Calculated properties

According to r²SCAN+rVV10, a shorted capacitor of monoclinic (P21/c) Hf0.5Zr0.5O2 (001) between Pt(110) electrodes (8 cation planes thick, ordered alloy, clamped to the polar phase's lattice, twofold axis a along the polar phase's long axis, fcc Pt strained to fit the film, abrupt single-domain model) (remark: not checked against measurements; the electrode is strained by up to 5.7%; an electrode reconstructed) has a magnitude of the out-of-plane electric field in the film of 0.0 MV/cm.
According to PBEsol, a single Zn adatom at a close-packed step of Au(100) has an energy change for attachment to the step from the lower terrace, relative to the terrace site of -0.103 eV.
According to HSE06, a Ga vacancy with added 2 H near the interface of pseudomorphic Al0.25Ga0.75N on GaN(0001) (4.2 Å into the Al0.25Ga0.75N from interface 1, the Ga face, (0001), of GaN against Al0.25Ga0.75N) (remark: one site in one model; this method missed its lab check) has an isotropic N-14 hyperfine coupling constant of the atom with the largest spin density, charge state 0 of 30.5 MHz.
At the ωB97M-V//ωB97X-D3(BJ) level, the prereaction complex for gas-phase formation of ScBrCl2 and HBr from ScBr2Cl and HCl by protonolysis (singlet) (remark: not checked against measurements) shows a 298 K enthalpy referenced to the isolated reactants of -58.1 kJ mol⁻¹.
According to HSE06, Zn_{i} in zincblende SiGe (space group No. 216) (an ordered alloy, charge +1, spin 1/2, about Td symmetry, nucleus: Ge with 4 Si at 2.40 Å, 4.81 Å from the atom with the most spin, mean of 4 alike) (remark: the isotropic part lacks core polarization) has a ⁷³Ge hyperfine principal value A1 (ordered by increasing magnitude) of -3.44 MHz, a ⁷³Ge A-tensor principal component (second largest in magnitude) of -3.44 MHz and a germanium-73 hyperfine interaction along the principal axis of strongest coupling of -3.65 MHz.
According to HSE06, the W_{Hf}–v_{O} pair in HZO (HfZrO4) (space group No. 7) (polar orthorhombic phase, Hf and Zr in alternate (001) planes, charge +3, spin 1/2, on the O site with 2 Hf and 2 Zr at a mean 2.19 Å, about C1 symmetry, nucleus: O with 1 W at 1.96 Å, 1 Hf at 2.07 Å and 1 Zr at 2.23 Å, 1.96 Å from the atom with the most spin) has a ¹⁷O A-tensor eigenvalue of smallest magnitude of 6.68 MHz, an oxygen-17 hyperfine interaction tensor eigenvalue with the middle absolute value of 8.20 MHz, a ¹⁷O principal hyperfine coupling constant (largest in magnitude) of -8.60 MHz and a core spin-polarisation contribution to A_iso(¹⁷O) of 1.95 MHz.
According to r2SCAN, an O atom (bonded to 3 Ga; 2.50 Å from the defect) at interstitial H (charge -1; as a hydroxyl; nearest metals Ga at 2.4 Å, Ga at 2.4 Å, Ga at 2.5 Å, Ga at 3.0 Å and Ga at 3.2 Å) in amorphous Ga2O3 (remark: such values missed their lab check; a learned potential made the glass; metals trap two of the electrons) has a ¹⁷O NMR quadrupolar coupling parameter C_Q of 4.03 MHz and an asymmetry parameter of the nuclear quadrupole interaction of 0.15.
According to r²SCAN+rVV10, the reaction O-H* + Zr(MeCp)2Me(OMe) → O-Zr(MeCp)2(OMe)* + CH4 (first ligand exchange) on hydroxylated α-Al2O3(0001), with 15.3 bridging OH per nm² (1.37 nm² cell) has an E_HOMO − E_vac of the slab before the reaction step of -5.57 eV, a slab LUMO energy relative to vacuum before the reaction step of -0.60 eV, a vacuum-aligned highest occupied eigenvalue of the slab in the final state without any gas-phase product of -4.93 eV and a slab LUMO energy relative to vacuum after the reaction step (any gaseous product removed) of -1.67 eV.
At the RPBE//r²SCAN+rVV10 level, the ligand transfer F* + AlCl(CH3)2 → CH3* + AlFCl(CH3), which hands CH3 to a top Sc atom (originally bonded to 5 F; already with 1 CH3 in place of as many F) on ScF3(100) surface at its five-coordinated site (1.62 nm² cell) (remark: not checked against measurements; other bonds change too) shows a reaction energy from the separated reactants to the adsorbed products, before desorption of 0.72 eV.
According to r2SCAN, a Si dangling bond (backed by three O) with added NH2 near the interface of SiO2 on Si0.75Ge0.25(110) strained to Si (4.3 Å into the amorphous SiO2 from interface 2) (remark: one site in one model; the site was built around H, so may be tight; a lower structure may be missing; not checked against measurements) has an E_bind (>0 = bound) relative to free NH2•, charge 0 before and after of 4.95 eV, a binding energy (bound if positive) w.r.t. the free NH2 radical, p-type limit with EF at the VBM of Si0.75Ge0.25 of 4.66 eV, a passivation energy relative to a free NH2 radical (positive for binding), mid-gap Fermi level in Si0.75Ge0.25 of 4.93 eV and a binding energy (positive if bound) relative to a free NH2 radical, Fermi level at the CBM of Si0.75Ge0.25 of 4.95 eV.
According to RPBE//r²SCAN+rVV10, the reaction Zr* + 2 GaCl3(g) → [2 Ga in Zr's place, with 2 Cl adsorbed]* + ZrCl4(g) at a top Zr atom (originally bonded to 6 O) on bare monoclinic ZrO2(-111) (1.33 nm² cell) (remark: not checked against measurements) has a conversion energy ΔE_conv of 0.24 eV.
At the PBEsol ΔSCF on HSE06 geometries level, a Si atom (bonded to 1 H at 1.48 Å, 2 Si at 2.32 to 2.33 Å and 1 Ge at 2.38 Å; bonded to the added H; 1.6 Å into the Si0.75Ge0.25 from the Si0.75Ge0.25/SiO2 interface at the channel's upper face) at a Si vacancy with added 2 H (charge -1; spin moment 1 μB; 2.5 Å into the Si0.75Ge0.25 from the Si0.75Ge0.25/SiO2 interface at the channel's upper face) in a stack of HfO2/SiO2 on Si0.75Ge0.25(001) strained to Si (remark: atoms' shifts narrowly missed their lab check; one small model of the interface; the alloy is an ordered stand-in; the mean of any spin-split line; the frozen core made Si's shifts 12% too large in test molecules) shows a XPS binding-energy shift of Si 2p from the same atom's defect-free value of -0.30 eV.
At the RPBE//rev-vdW-DF2 level, the reaction CH2CH(CH)O* + O* → CHCH(CH)O* + OH* on Rh(100) (remark: not checked against measurements) shows an energy of reaction with all species adsorbed separately of 0.04 eV.
According to PBEsol ΔSCF on r²SCAN+rVV10 geometries, a surface Al atom (bonded to 3 N, and to O of the adsorbate; 1.8 Å below the adsorbate-free surface's top heavy atom; one of 2 alike) beside intact adsorbed MoO2Cl2 on AlN(0001) with 3/4 ML of F (1 ML = one per top-layer Al atom) (coverage 1.00 per nm²) (remark: its lab check passed, but had no case like this; the slab has an unscreened polarization field; the slab's own field lowers the top's lines by roughly 0.55 eV against the substrate's; its calibration, in a metal, may not carry over; a bond of the surface opens) has an Al 2p3/2 binding energy (referenced to the vacuum level of the adsorbate-free surface, calibrated to one measured line) of 80.04 eV.
At the r²SCAN+rVV10 level, an O vacancy near the interface of amorphous SiO2 on monolayer MoS2 (4.1 Å into the amorphous SiO2 from interface 1, at a site bonded to 2 Si) (remark: one site in one model; shallow levels aren't counted) shows a stable charge state across the band gap of monolayer MoS2 of 0.00 e.
At the HSE06 level, the Ca_{Hf}–H_{i} pair in monoclinic hafnium dioxide (space group No. 14) (net spin 1 μB at charge 0 and 0 μB at charge -1) (remark: one charge is never the lowest (negative U); the host also self-traps holes; such energies were too low in their lab check) shows a vertical photoionization energy for hole emission from charge state 0 of 2.24 eV.
According to rev-vdW-DF2, O diffusion toward the bulk at the Cu(111) surface (the most weakly bound atom of an adsorbed layer of 9.9 O atoms/nm² (5 per cell), with the others left on the surface, from its most stable site on the surface to that up to 2.15 Å deep) (remark: not checked against measurements; the layer reconstructs the surface, and other reconstructions may be lower; metastable, as a structure with a displaced host atom lies over 1 eV lower; a whole plane shifted sideways, so it may depend on the slab's size; the highest saddle was missed, so the barrier is only a lower bound; a lower minimum on the outer side makes the barrier from there higher; the saddle leads to a state with a displaced host atom) has an attempt frequency ν0 (T = 300 °C) of 6e+12 s⁻¹.
According to harmonic transition-state theory on rev-vdW-DF2, the reaction Ta(HI)NI3* → TaNI3* + HI* on N-terminated ε-TaN(10-11) (remark: this method missed its lab check on barriers; only an estimate, as no saddle converged) has a log10(kf/s⁻¹) at 200 °C of 6.5, a log10(kf/s⁻¹) at 300 °C of 7.6, a log10(kf/s⁻¹) at 400 °C of 8.4 and a log10 of the reverse rate constant in s⁻¹ at 300 °C, per site at unit coverages of -1.7.
According to harmonic transition-state theory on rev-vdW-DF2, the decomposition of surface-bound N2H4 to surface-bound NH2NH and H on Ru(0001) with 5.9 coadsorbed O atoms per nm² (1.02 nm² cell) (remark: this method missed its lab check on clean surfaces' barriers; any barrier to entering the layer is left out) has a common logarithm of the reaction probability per surface collision from the gas phase at 300 °C, layer blocking not included of 0.0.
According to ωB97X-D3(BJ), the gas-phase reaction between Al(C2H5)3 and NH2 yielding Al(CH3CH)(C2H5)2 and NH3 by abstraction has a Hirshfeld charge of Al in the first product of 0.53 e, an interatomic distance R(N-H) of the newly created bond in the second product of 1.01 Å, a N–H Mayer bond order in the second product (new bond) of 1.00 and a Hirshfeld partial charge q(N) in the second product of -0.33 e.
At the r²SCAN ΔSCF on r²SCAN+rVV10 geometries level, a surface Ga atom (bonded to 3 N, and to O of the adsorbate; 0.1 Å above the adsorbate-free surface's top heavy atom) beside reacted RuO4 (split into O3Ru (on Ga and N) and O (on Ga)) on clean GaN(10-10) (coverage 1.01 per nm²) (remark: its lab check passed, but had no case like this; other products may be lower; less sure, as electrons probably drifted into a level that the hole pulls down) shows a Ga 2p3/2 relative binding energy (substrate line set to zero) of 0.80 eV and a final-state contribution to the Ga 2p3/2 core-level shift relative to the substrate peak of 0.04 eV.
According to a mean-field microkinetic model on rev-vdW-DF2 (worse than guessing on published processes), thermal ALD of Ni on Ni(111) from NiCl2, then HI, then H2 (doses: 10 Pa for 2 s then 100 Pa for 10 s then 100 Pa for 10 s, with 5 s purges) (remark: this model missed its lab check; growth may be false or begin too cold, as the functionals may put it too far downhill; the precursor would condense; the film may be impure; by-products leave only because the model's crowding weakens their binding; near this end, growth may be false, as a reactant would probably just condense) has a minimum temperature of the ALD window, scanned from 50 to 400 °C of 150 °C.
At the r²SCAN+rVV10//rev-vdW-DF2 level, the reaction CH2CHNCH* → CHCHNCH* + H* on Al-terminated NiAl(100) (remark: the same calculation in rev-vdW-DF2 missed its lab check) shows a forward activation barrier from the adsorbed reactant of 0.86 eV.
At the RPBE on r²SCAN geometries level, Mn_Ta at the (0001) stacking fault in tantalum disilicide (TaSi2) (space group No. 180) (with a shift of 1/6[2-1-10]) (remark: not checked against measurements; this method finds another magnetic state) shows a segregation energy at the site closest to the fault plane (negative = bound) of 0.302 eV and a segregation energy at the lowest-energy site near the fault (negative = bound) of -0.094 eV.